Calculated properties

* Ba4YZnRuMoO12 (space group Pmmn): r²SCAN+U+rVV10 density 6.55 g/cm³, energy above competing phases 10 meV/atom